Simulation summary

| crystal | symmetry | system | experimental value | theory | remark | result |
|---|---|---|---|---|---|---|
| ZrCrRh2 | Pmmm | - | - | PBEsol+SOC | - | total magnetic moment per atom 0.00 Bohr magnetons per atom |
| Mg2Al2Se5 | P-3m1 | 3 GPa | - | rev-vdW-DF2 | - | calculated minimum direct band gap 1.375 eV |
| C2H8N4O3 | P21/c | - | - | PET-OMat-S+D3(BJ) (machine-learned potential) | without LO-TO splitting | highest optical phonon frequency at Γ 3439 1/cm |
| Ni3Ga | I4/mmm | - | - | DFT-LDA | doubtful: the average over energy may be far from the value at the Fermi level itself, and can even change the other way | average DOS within approximately ±0.2 eV of the Fermi level 1.265 states/eV per atom |
| LaMgGa4 | P6/mmm | - | - | PET-OMAD-S (machine-learned potential) | - | wavenumber of the lowest-lying optical phonon at the Brillouin zone centre (negative if imaginary) 26.16 1/cm |
| FePd (iron palladium) | R-3m | - | - | MEAM (force field) | - | volume per atom 13.7 Å³/atom |
| Mg4ZnHgAs4 | P3m1 | -1.5% axial strain in the [0001] direction | - | DFT-LDA | - | volume per atom 19.9 Å³/atom |
| Co8P8Te5Se3 | P1 | (001)-plane biaxial strain: -3%, cell clamped out of plane | - | evGW0@r²SCAN | - | calculated band gap 1.21 eV |
| Ta4Pt5Pd | P4/mmm | +4.5% uniaxial strain along [100] | - | PET-OMAD-S (machine-learned potential) | - | volume per atom 16.0 Å³/atom |
| Mn2MoN | P-6m2 | - | - | SevenNet-0 (machine-learned potential) | - | heat of formation -0.08 eV atom⁻¹ |
| C10H12Cl2CuN4O2 | P-1 | - | - | GGA-PBEsol | - | largest local magnetic moment (spin contribution) 0.541 Bohr magnetons |
| RhNi6Cu | P4/mmm | - | - | r²SCAN | doubtful: it includes the strain energy of another functional's geometry | heat of formation 0.02 eV atom⁻¹ |
| MgCd3Ta2Pd18 | I4mm | - | - | SOGGA11 | doubtful: it includes the strain energy of another functional's geometry | heat of formation -0.40 eV atom⁻¹ |
| CrFe2Ni5 | I4/mmm | biaxially strained by -1% in the (001) plane | - | GGA-PBEsol | doubtful | volume per atom 10.6 Å³/atom |
| HfAg5 | P4/mmm | - | - | DFT-LDA | - | heat of formation 0.00 eV atom⁻¹ |
| Ir2Co2PdAl5 | C2/m | - | - | r²SCAN | - | average DOS within approximately ±0.2 eV of the Fermi level 0.239 states/eV per atom; spin polarisation near the Fermi level 39.61 %; largest local magnetic moment (spin contribution) 1.073 Bohr magnetons |
| IrNiPd4 | Amm2 | biaxially strained by +1.5% in the (001) plane | - | GGA-PBEsol | - | longest Ir bond length in the first coordination shell 2.781 Å; out-of-plane strain normal to (001) -1.361 % |
| Co2Pt4AuCu | P4mm | +1.5% biaxial strain in the (110) plane | - | EAM (force field) | - | volume per atom 13.8 Å³/atom |
| SnSiO3 | R3m | - | - | HSE | - | average electron effective mass 0.32 m_e |
| Hf4MnCu | P4/mmm | +1% [100] uniaxial strain, lateral dimensions fixed | - | GGA-PBEsol | doubtful | average DOS within approximately ±0.2 eV of the Fermi level 1.288 states/eV per atom; largest local magnetic moment (spin contribution) 0.387 Bohr magnetons; total energy per atom referenced to zero strain 1.185 meV atom⁻¹ |
| PbZrP2O8 | C2/m | - | - | GGA-PBEsol | doubtful | hole conductivity effective mass (directional harmonic mean) 1.360 m_e |
| CuAlTe2 (copper aluminum telluride) | P42/m | - | CuAlTe2 (I-42d): band gap 2.06 eV | HLE17 | - | calculated minimum direct band gap 2.594 eV |
| Li3Y3Pd2PtSi3 | Cm | chemically ordered, Cm | - | PET-OMAD-S (machine-learned potential) | - | Hill-averaged shear modulus GH 28.51 GPa; E_VRH 78.20 GPa; highest Γ-point phonon frequency of the simulation cell 377.3 1/cm; energy per atom referenced to the Imm2 atomic arrangement -0.222 meV atom⁻¹; Poisson's ratio νH in the Hill approximation 0.371; aggregate compressional wave velocity VP 4.599 km/s |
| InRuNi2C | P4/mmm | - | - | MACE-MPA-0 (machine-learned potential) | - | bulk modulus B 173 GPa |